Simulation summary

(111) face of TiN with a complete NH adlayer in the bulk-continuation nitrogen sites, reaction N-H* + HfCp(NMe2)3 → N-Hf(C5H5)(NMe2)2* + HNMe2 (HfCp(NMe2)3 = (cyclopentadienyl)tris(dimethylamido)hafnium), supercell area 0.93 nm², p_gas = 10 Pa by transition-state theory on r2SCAN+rVV10 (remark: this method missed its lab check on sticking probabilities; a higher saddle may lie on the way; crowded by its periodic images; the saddle covers only part of the step) → Arrhenius activation energy Ea with the adsorbed state as initial state, T = 250 °C 1.69 eV, log10(ν / s⁻¹) of the reaction out of the adsorbed state at 250 °C 9.9, log k (base 10, k in s⁻¹) for the surface reaction from the adsorbed state at 250 °C -6.3, log10 of the rate constant of the reverse reaction in s⁻¹ at 250 °C 9.8, log10 of the reaction probability per surface collision at 250 °C -17.6
bare Ru(0001), reaction NiCp2 → C10H9Ni* + H* (by C-H scission; NiCp2 = bis(cyclopentadienyl)nickel) at a full inhibitor layer of (dimethylamino)trimethylsilane (bound by SiMe3(NMe2) → SiC5H14N* + ½ H2; 1.9 per nm²), 1.57 nm² cell, gas at 10 Pa by transition-state theory on rev-vdW-DF2//r2SCAN+rVV10 (remark: not checked against measurements; from a constrained structure, not a true saddle; the inhibitors move aside, over an unknown barrier; the top may be a constrained point on the way into the layer; with estimated vibrations) → Arrhenius activation energy Ea with the adsorbed state as initial state, T = 250 °C 0.78 eV, log k (base 10, k in s⁻¹) for the surface reaction from the adsorbed state at 250 °C 4.5, log10 of the rate constant of the reverse reaction in s⁻¹ at 250 °C 0.5, log10 of the reaction probability per surface collision at 250 °C -9.1
clean W(110), reaction Ru(tmm)(CO)3 → C7H5O3Ru* + H* (by C-H scission; Ru(tmm)(CO)3 = tricarbonyl(trimethylenemethane)ruthenium) at a full inhibitor layer of acetylacetone (enol) (bound by Hacac → C5H7O2* + ½ H2; 2.7 per nm²), supercell area 1.48 nm², p_gas = 10 Pa by transition-state theory on r2SCAN+rVV10 (remark: not checked against measurements; an unconfirmed saddle; the top may be a constrained point on the way into the layer; with estimated vibrations) → Arrhenius activation energy Ea with the adsorbed state as initial state, T = 250 °C 2.21 eV, log10(ν / s⁻¹) of the reaction out of the adsorbed state at 250 °C 10.3, log k (base 10, k in s⁻¹) for the surface reaction from the adsorbed state at 250 °C -11.0, log10 of the rate constant of the reverse reaction in s⁻¹ at 250 °C 5.6, log10 of the reaction probability per surface collision at 250 °C -24.9
amorphous Al2O3 surface with an OH density of 7.2 nm⁻², reaction O-H* + MoO2Cl2 → O-MoO2Cl* + HCl at a full inhibitor layer of (dimethylamino)dimethyl(3,3,3-trifluoropropyl)silane (bound by SiMe2(C2H4CF3)(NMe2) + H* → SiC5H10F3* + C2H7N; 1.8 per nm²), supercell area 1.11 nm², p_gas = 10 Pa by transition-state theory on HSE06-D3(BJ)//r2SCAN+rVV10 (remark: not checked against measurements; from a constrained structure, not a true saddle; one patch of a glass that a learned potential made; the slab has a lower form; with estimated vibrations) → Arrhenius activation energy Ea with the adsorbed state as initial state, T = 400 °C 0.74 eV, log k (base 10, k in s⁻¹) for the surface reaction from the adsorbed state at 400 °C 5.0, log10 of the reaction probability per surface collision at 400 °C -8.8
amorphous HfO2 with 6.7 OH per nm², reaction O-H* + HfCp(NMe2)3 → O-Hf(C5H5)(NMe2)2* + HNMe2 (HfCp(NMe2)3 = (cyclopentadienyl)tris(dimethylamido)hafnium) at a full inhibitor layer of acetic acid (bound by AcOH + OH* → C2H3O2* + H2O; 6.7 per nm²), less one molecule per cell,, 1.19 nm² cell, gas at 10 Pa by transition-state theory on HSE06-D3(BJ)//r2SCAN+rVV10 (remark: not checked against measurements; a surface atom is drawn up, over an unknown barrier; from a constrained structure, not a true saddle; one patch of a glass that a learned potential made; the inhibitors move aside, over an unknown barrier; the top may be a constrained point on the way into the layer; with estimated vibrations) → Arrhenius activation energy Ea with the adsorbed state as initial state, T = 250 °C 2.14 eV, log k (base 10, k in s⁻¹) for the surface reaction from the adsorbed state at 250 °C -12.5, log10 of the reaction probability per surface collision at 250 °C -24.8
bare Cu(111), reaction HfCp(OMe)3 → Hf(C5H5)(OMe)2* + OMe* (HfCp(OMe)3 = (cyclopentadienyl)trimethoxohafnium) at a full inhibitor layer of acetic acid (bound by AcOH → C2H3O2* + ½ H2; 6.7 per nm²), less one molecule per cell,, 1.48 nm² cell, gas at 10 Pa by transition-state theory on rev-vdW-DF2//r2SCAN+rVV10 (remark: not checked against measurements; the inhibitors move aside, over an unknown barrier; with estimated vibrations) → Arrhenius activation energy Ea with the adsorbed state as initial state, T = 250 °C 1.15 eV, log k (base 10, k in s⁻¹) for the surface reaction from the adsorbed state at 250 °C -0.6, log10 of the rate constant of the reverse reaction in s⁻¹ at 250 °C 2.0, log10 of the forward rate per site in s⁻¹ at 250 °C, ignoring the reverse reaction -9.9
amorphous SiO2 with 4.1 OH per nm², reaction O-H* + Ru(EtCp)(NC4H4) → O-Ru(EtCp)* + pyrrole (Ru(EtCp)(NC4H4) = (ethylcyclopentadienyl)(pyrrolyl)ruthenium) at a full inhibitor layer of (dimethylamino)trimethylsilane (bound by SiMe3(NMe2) + H* → SiC3H9* + C2H7N; 2.8 per nm²), 1.45 nm² cell, gas at 10 Pa by transition-state theory on optB88-vdW//r2SCAN+rVV10 (remark: not checked against measurements; one patch of a glass that a learned potential made; the slab has a lower form; with estimated vibrations) → Arrhenius activation energy Ea with the adsorbed state as initial state, T = 250 °C 0.71 eV, log k (base 10, k in s⁻¹) for the surface reaction from the adsorbed state at 250 °C 5.2, log10 of the reaction probability per surface collision at 250 °C -9.5
amorphous Si3N4 with 4.3 NH2 and 4.3 NH per nm², reaction N-H* + Hf(NMe2)4 → N-Hf(NMe2)3* + HNMe2 (Hf(NMe2)4 = tetrakis(dimethylamido)hafnium) at a full inhibitor layer of pinacolborane (bound by HBpin + H* → BC6H12O2* + H2; 1.7 per nm²), 1.16 nm² cell, gas at 10 Pa by transition-state theory on optB88-vdW//r2SCAN+rVV10 (remark: not checked against measurements; its edge-sharing tetrahedra may be unusually reactive; one patch of a glass that a learned potential made; the slab has a lower form; with estimated vibrations) → Arrhenius activation energy Ea with the adsorbed state as initial state, T = 250 °C 1.51 eV, log k (base 10, k in s⁻¹) for the surface reaction from the adsorbed state at 250 °C -7.6, log10 of the rate constant of the reverse reaction in s⁻¹ at 250 °C 10.7, log10 of the reaction probability per surface collision at 250 °C -16.5
amorphous WO3 with 4.1 OH per nm² (a model of tungsten's native oxide), reaction [C4H9O3P]H* + MoO2Cl2 → [C4H9O3P]MoO2Cl* + HCl at a full inhibitor layer of butylphosphonic acid (bound by BuPO3H2 + OH* → PC4H10O3* + H2O; 1.4 per nm²), less one molecule per cell,, 1.46 nm² cell, gas at 10 Pa by transition-state theory on r2SCAN+rVV10 (remark: not checked against measurements; a lower path may exist; from a constrained structure, not a true saddle; one patch of a glass that a learned potential made; the products lie above the transition state; with estimated vibrations) → Arrhenius activation energy Ea with the adsorbed state as initial state, T = 400 °C 0.58 eV, log10(ν / s⁻¹) of the reaction out of the adsorbed state at 400 °C 13.2, log k (base 10, k in s⁻¹) for the surface reaction from the adsorbed state at 400 °C 8.9, log10 of the reaction probability per surface collision at 400 °C -3.9
Si(100)-(2×1) surface with one OH and one H per dimer and all OH groups aligned on one side of the row, reaction O-[C3H9Si]* + HfCl4 → O-HfCl3* + [C3H9Si]Cl at a full inhibitor layer of (dimethylamino)trimethylsilane (bound by SiMe3(NMe2) + H* → SiC3H9* + C2H7N; 3.4 per nm²), supercell area 1.18 nm², p_gas = 10 Pa by transition-state theory on optB88-vdW//r2SCAN+rVV10 (remark: not checked against measurements; from a constrained structure, not a true saddle; with estimated vibrations) → Arrhenius activation energy Ea with the adsorbed state as initial state, T = 250 °C 3.42 eV, log k (base 10, k in s⁻¹) for the surface reaction from the adsorbed state at 250 °C -21.5, log10 of the reaction probability per surface collision at 250 °C -34.9